Simulation summary

RPBE//r2SCAN+rVV10 run on a-InGaZnO₄ surface with an areal OH density of 6.9 × 10¹⁴ cm⁻², reaction O-H* + SnMe(NMe2)3 → O-SnMe(NMe2)2* + HNMe2 (first ligand exchange), A_cell = 1.16 nm² (remark: not checked against measurements; one patch of a glass that a learned potential made) finished: adsorption energy before reaction (negative if bound) = 0.18 eV, reaction energy (from the separated reactants to the separated products) = -0.75 eV, reaction energy (from the separated reactants to the adsorbed products, before desorption) = -0.67 eV, desorption energy of the gaseous product = -0.07 eV
rev-vdW-DF2//r2SCAN+rVV10 run on Si₀.₅Ge₀.₅(100) in which every dimer has its Si capped by OH and its Ge by H, on alternate sides of the row, etch step (*GeH)(*Si)2Si(OH) + HCl(g) → (*GeH)(*Si)SiCl(OH) + *SiH (HCl breaking the Si-Si back bond), one Si whose initial neighbour distances are O 1.66, Si 2.35, Si 2.37, Ge 2.47 Å, in a 1.22 nm² cell (remark: not checked against measurements; one random arrangement of the alloy) finished: adsorption energy before reaction (negative if bound) = -0.45 eV, reaction energy (from the separated reactants to the product) = -0.60 eV
HSE06-D3(BJ)//r2SCAN+rVV10 run on bare α-Al2O3(0001), reaction AlMe2(OiPr) → AlMe(OiPr)* + Me* (dissociative adsorption), A_cell = 1.37 nm² (remark: not checked against measurements) finished: adsorption energy before reaction (negative if bound) = -5.17 eV, reaction energy (from the separated reactants to the product) = -5.19 eV, reaction energy (from the separated reactants to the product, at the best site found) = -5.23 eV
ωB97M-V//r2SCAN+rVV10 run on GaAs(110) passivated with OH on Ga and H on As, one on each top-layer atom, reaction O-H* + Hf(NMe2)4 → O-Hf(NMe2)3* + HNMe2 (first ligand exchange), in-plane supercell area 1.35 nm² (remark: not checked against measurements; a more strongly bound state lies off this path) finished: adsorption energy before reaction (negative if bound) = -1.23 eV